Calculated properties

[LAK + Landauer transport] carbon at the Σ17 (530) symmetric grain boundary with tilt axis [001] in body-centred cubic tungsten, interstitial, 1.14 solute atoms/nm² (remark: the same calculation in r2SCAN missed its lab check on pure metals' clean boundaries; may not be converged): increase in resistance-area product over the clean boundary = -0.22 fΩ m², resistance-area product = 1.55 fΩ m², average probability of electron reflection = 53.2 %, G/A (Landauer) = 0.3439 ×10¹⁵ S/m²